DFT results

Q: What does r2SCAN give for Li2NiSi2 (I41/amd)?
A: The magnetization M is 0.00 μB per atom.

Q: What does r2SCAN give for GaZnPt₆ (Fm3̄m)?
A: The magnetization M is 0.00 μB per atom.